formula	system	method	remark	result
Zr/c-BN(001)	-	r²SCAN with HSE06 band edges	this method failed its lab check	ΦBn 3.33 eV; ΦBp 2.45 eV
cubic SrMg(111)/cubic Ag(111) junction	-	r²SCAN+rVV10	-	work per unit area to separate the interface into two free surfaces 1.74 J m-2; minimum atom–atom distance between film and substrate 2.72 Å; interfacial contact potential -1.45 eV
Al₀.₃₁₂₅In₀.₆₈₇₅P/GaP₀.₅₆₂₅As₀.₄₃₇₅ heterostructure on a (001) GaAs substrate	-	HSE06 + spin-orbit coupling	-	conduction band offset Ec(GaAs₀.₄₃₇₅P₀.₅₆₂₅) − Ec(In₀.₆₈₇₅Al₀.₃₁₂₅P) -0.043 eV; valence band offset Ev(In₀.₆₈₇₅Al₀.₃₁₂₅P) − Ev(GaAs₀.₄₃₇₅P₀.₅₆₂₅) -0.383 eV; calculated Eg(In₀.₆₈₇₅Al₀.₃₁₂₅P) 2.137 eV; calculated Eg(GaAs₀.₄₃₇₅P₀.₅₆₂₅) 1.711 eV
Ga₀.₃₇₅Al₀.₆₂₅As/Al₀.₆₂₅Ga₀.₃₇₅As₀.₈₇₅Sb₀.₁₂₅ heterostructure on a (001) GaAs substrate	-	HSE06 + spin-orbit coupling	-	conduction band offset Ec(Al₀.₆₂₅Ga₀.₃₇₅As₀.₈₇₅Sb₀.₁₂₅) − Ec(Al₀.₆₂₅Ga₀.₃₇₅As) -0.031 eV; valence band offset Ev(Al₀.₆₂₅Ga₀.₃₇₅As) − Ev(Al₀.₆₂₅Ga₀.₃₇₅As₀.₈₇₅Sb₀.₁₂₅) -0.310 eV; calculated Eg(Al₀.₆₂₅Ga₀.₃₇₅As) 1.955 eV; calculated Eg(Al₀.₆₂₅Ga₀.₃₇₅As₀.₈₇₅Sb₀.₁₂₅) 1.613 eV
cubic Pd₃Sn(100)/cubic GaSb(100) interface	-	r²SCAN+rVV10 with HSE06 band edges	this method failed a lab check: a barrier's change between two metals on one substrate	ΦBn 0.71 eV; ΦBp -0.10 eV
substitutional Ga on the Ge site at the GeO₂/Ge(111) interface	1.79×10¹⁴ per cm²	hybrid DFT (HSE06)	an idealized interface; this method failed its lab check	E_seg (from bulk Ge) -0.22 eV
Hf₃Si₂/Si(001), with In segregation	-	DFT (r2SCAN)	-	interface energy per unit area 1.17 J m-2
WS₂/MgPSe₃ heterobilayer	-	r²SCAN+rVV10	-	areal binding energy 14.57 meV/Å²; van der Waals gap 3.587 Å; potential step due to the interface dipole 0.058 eV
cubic Bi₁₂GeO₂₀(110) covered by cubic Dy₂O₃(110)	-	r²SCAN+rVV10 with HSE06 band edges	4f levels left out	valence band offset Ev(Dy₂O₃) − Ev(Bi₁₂GeO₂₀) -0.24 eV
R3m MoS2(0001) on Pnma YScO3(110)	-	r²SCAN+rVV10 with HSE06 band edges	-	valence band offset Ev(MoS₂) − Ev(YScO₃) 0.48 eV; conduction band offset Ec(MoS₂) − Ec(YScO₃) -4.41 eV
tetragonal Sm₂O₂Te(101)/TiO₂(110) [P4₂/mnm] junction	-	r²SCAN+rVV10	-	work per unit area to separate the interface into two free surfaces 0.99 J m-2; minimum atom–atom distance between film and substrate 2.36 Å; interface dipole potential step ΔV -2.10 eV
orthorhombic SnWO₄(100) covered by tetragonal Zr₃GeO₈(101)	-	r²SCAN+rVV10 with HSE06 band edges	-	valence band offset Ev(Zr₃GeO₈) − Ev(SnWO₄) -1.95 eV; conduction band offset Ec(Zr₃GeO₈) − Ec(SnWO₄) 1.99 eV
a-Zn₀.₈Zr₀.₂O₁.₂/GaN	-	DFT (r2SCAN)	a learned potential made the glass	dielectric film density 5.389 g/cm³; optical permittivity of the dielectric 4.108
amorphous SiO₂/predominantly crystalline HfO₂ with an oxide layer of 75% dysprosium and 25% sodium	-	DFT (r2SCAN)	a learned potential made the glass	threshold voltage shift -0.840 V; thickness gain 2.263 Å; energy per cation relative to the crystalline oxide -0.407 eV
hexagonal PtSn(101̄0)/InSe(0001) [P6̄m2] interface	-	r²SCAN+rVV10 with HSE06 band edges	this method failed a lab check: a barrier's change between two metals on one substrate	ΦBn -0.10 eV; ΦBp 1.20 eV
cubic SrZrO₃(100)/cubic CoO(100) junction	-	r²SCAN+rVV10	-	work per unit area to separate the interface into two free surfaces 2.27 J m-2; minimum atom–atom distance between film and substrate 2.08 Å; interface dipole potential step ΔV -0.75 eV
NiSi₂(001)/Si(001) interface with Sc substituted for Ni	1.69×10¹⁴ per cm²	hybrid DFT (HSE06)	another sort of site lies lower; a lone dopant may differ; an idealized interface; the same calculation in r2SCAN failed its lab check	energy of the dopant on an interfacial Ni site with respect to the main interface site 0.00 eV; energy change on moving from the main interface site to an interstitial site in the interface -0.87 eV; energy for Ni-site substitution in the NiSi₂ interior with respect to the main interfacial site 1.95 eV
cubic AlAs(100)/cubic BaS(100) junction	-	r²SCAN+rVV10	-	work per unit area to separate the interface into two free surfaces 0.69 J m-2; minimum atom–atom distance between film and substrate 2.21 Å; interface dipole potential step ΔV 0.90 eV
rhombohedral RbTbSe₂(101̄4) covered by cubic InSb(110)	-	r²SCAN+rVV10 with HSE06 band edges	4f levels left out	valence band offset Ev(InSb) − Ev(RbTbSe₂) 1.25 eV; conduction band offset Ec(InSb) − Ec(RbTbSe₂) -1.20 eV
ML SnSe₂ supported on CoSi₂(111)	-	r²SCAN+rVV10 with HSE06 band edges	this method failed a lab check: a barrier's change between two contacts, against spectra	ΦBn 0.007 eV; ΦBp 1.428 eV
tetragonal LaOF(101)/tetragonal WSi₂(110) junction	-	r²SCAN+rVV10	an idealized interface; this method failed its lab check	clamped-ion inverse interface capacitance -1.5 m²/F; clamped-ion equivalent oxide thickness change ΔEOT -0.5 Å
AlP/GaAs0.1875P0.8125 on AlP(001)	-	HSE06 + spin-orbit coupling	-	conduction band offset Ec(GaAs₀.₁₈₇₅P₀.₈₁₂₅) − Ec(AlP) 0.599 eV; valence band offset Ev(AlP) − Ev(GaAs₀.₁₈₇₅P₀.₈₁₂₅) -0.749 eV; calculated Eg(AlP) 2.250 eV; calculated Eg(GaAs₀.₁₈₇₅P₀.₈₁₂₅) 2.100 eV
cubic YSe(100)/cubic ZnS(110) interface	-	r²SCAN+rVV10 with HSE06 band edges	this method failed a lab check: a barrier's change between two metals on one substrate	ΦBn 0.89 eV; ΦBp 2.52 eV
ML TiS₃ supported on Ti₃C₂Cl₂	-	r²SCAN+rVV10 with HSE06 band edges	this method failed a lab check: a barrier's change between two contacts, against spectra	ΦBn 0.34 eV; ΦBp 0.775 eV